First-principles data

LAK on r²SCAN geometries run on amorphous InGaZnO4 of low density (5.24 g/cm³), In atom (neighbours O at 2.05, 2.05, 2.06, 2.21 and 2.30 Å; nearest metal Zn at 3.12 Å; 2.61 Å from the defect) at interstitial H (charge +1; as a hydroxyl; nearest metals In at 2.6 Å, In at 2.7 Å, In at 2.7 Å, Zn at 2.7 Å and Zn at 3.6 Å) (remark: such values missed their lab check, which had only other elements; a learned potential made the glass) finished: nuclear quadrupole interaction constant C_Q(¹¹⁵In) = -227 MHz, electric field gradient asymmetry parameter = 0.73